Calculated properties

crystal & case & method & remark & result \\
\hline
perovskite-type SrTiO$_3$ & (110) film at +0.5% biaxial strain, space group Cc, pseudocubic axes a ≤ b & PBEsol & not checked against measurements; functionals disagree on how polar it is; omits the quantum motion that keeps real SrTiO3 non-polar & average polar shift of Ti in the a direction 0.048 Å; average b-axis polar displacement of titanium atoms 0.047 Å; mean polar off-centring of titanium along the c axis 0.076 Å \\
Ba-doped SrTiO$_3$ perovskite (4 Ba replacing Sr per 8 f.u.) & one quasi-random cell, (001) film clamped to the lattice of LaNiO3, space group P42mc, pseudocubic axes a ≤ b & LDA & not checked against measurements; functionals give different forms of the perovskite cell; for one orientation of the dopants; omits the quantum motion that keeps real SrTiO3 non-polar; includes local shifts around the defects & average polar shift of Ti in the a direction 0.000 Å; average b-axis polar displacement of titanium atoms 0.000 Å; mean polar off-centring of titanium along the c axis 0.264 Å \\
(Ba, H) co-doped anatase TiO$_2$ (1 Ba_Ti + 2 H_i in 16 f.u.) & lowest arrangement found, stress-free, space group C2, the ideal anatase cell's axes a ≤ b & PBEsol & not checked against measurements; includes local shifts around the defects & average polar shift of Ti in the a direction 0.023 Å; average b-axis polar displacement of titanium atoms 0.023 Å; mean polar off-centring of titanium along the c axis 0.000 Å; ionic polarization P$_{ion}$ (nominal charges) 3.0 μC/cm2 \\
anatase TiO$_2$ supercell of 8 formula units with 1 N and 1 F substituting for O & lowest arrangement found, stress-free, space group Cmm2, the ideal anatase cell's axes a ≤ b & PBEsol & not checked against measurements; includes local shifts around the defects & average polar shift of Ti in the a direction 0.000 Å; average b-axis polar displacement of titanium atoms 0.000 Å; mean polar off-centring of titanium along the c axis 0.023 Å; ionic polarization P$_{ion}$ (nominal charges) 3.9 μC/cm2 \\
rutile-type TiO$_2$ with 1 Ga and 1 Ta substituted on the Ti sublattice per 8-formula-unit cell & lowest arrangement found, stress-free, space group Cm, the ideal rutile cell's axes a ≤ b & LDA & not checked against measurements; undoped rutile TiO2 comes out much too soft; includes local shifts around the defects & average polar shift of Ti in the a direction 0.016 Å; average b-axis polar displacement of titanium atoms 0.016 Å; mean polar off-centring of titanium along the c axis 0.029 Å \\
anatase TiO2 with 1 Bi for Ti and 1 interstitial H in 8 formula units & lowest arrangement found, stress-free, space group P1, the ideal anatase cell's axes a ≤ b & PBEsol & not checked against measurements; includes local shifts around the defects & average polar shift of Ti in the a direction 0.024 Å; average b-axis polar displacement of titanium atoms 0.043 Å; mean polar off-centring of titanium along the c axis 0.052 Å \\
Sr$_2$TiO$_4$ in the Ruddlesden-Popper structure & (001) film at +3% biaxial strain, space group Aea2, the ideal Ruddlesden-Popper cell's axes a ≤ b & PBEsol & not checked against measurements; functionals give different space groups & average polar shift of Ti in the a direction 0.098 Å; average b-axis polar displacement of titanium atoms 0.098 Å; mean polar off-centring of titanium along the c axis 0.000 Å \\
TiO$_2$ rutile with mixed substitutional and interstitial Ga doping (3 Ti-site Ga and 1 Ga_i per 12 f.u.) & lowest arrangement found, stress-free, space group P1, the ideal rutile cell's axes a ≤ b & LDA & not checked against measurements; the rutile cell can't hold a distortion that may lower it; undoped rutile TiO2 comes out much too soft; includes local shifts around the defects & average polar shift of Ti in the a direction 0.021 Å; average b-axis polar displacement of titanium atoms 0.006 Å; mean polar off-centring of titanium along the c axis 0.034 Å; ionic polarization P$_{ion}$ (nominal charges) 6.5 μC/cm2 \\
perovskite-type CaTiO$_3$ & (110) film clamped to the lattice of SrRuO3, space group Pna21, pseudocubic axes a ≤ b & r2SCAN+rVV10 & not checked against measurements & average polar shift of Ti in the a direction 0.000 Å; average b-axis polar displacement of titanium atoms 0.000 Å; mean polar off-centring of titanium along the c axis 0.118 Å \\
anatase TiO2 with 1 Y for Ti and 1 V for Ti in 8 formula units & lowest arrangement found, stress-free, space group Cm, the ideal anatase cell's axes a ≤ b & r2SCAN+rVV10 & not checked against measurements; functionals give different space groups; includes local shifts around the defects & average polar shift of Ti in the a direction 0.008 Å; average b-axis polar displacement of titanium atoms 0.000 Å; mean polar off-centring of titanium along the c axis 0.014 Å \\
rutile TiO2 with 3 Zr for Ti in 8 formula units & one quasi-random cell, stress-free, space group Cm, the ideal rutile cell's axes a ≤ b & PBEsol & not checked against measurements; undoped rutile TiO2 comes out much too soft; includes local shifts around the defects & average polar shift of Ti in the a direction 0.007 Å; average b-axis polar displacement of titanium atoms 0.105 Å; mean polar off-centring of titanium along the c axis 0.000 Å \\
TiO$_2$ (anatase, 8 f.u.) with La on 1 of the Ti sites and F on 1 of the O sites & lowest arrangement found, stress-free, space group P1, the ideal anatase cell's axes a ≤ b & PBEsol & not checked against measurements; functionals give different space groups; includes local shifts around the defects & average polar shift of Ti in the a direction 0.027 Å; average b-axis polar displacement of titanium atoms 0.009 Å; mean polar off-centring of titanium along the c axis 0.066 Å \\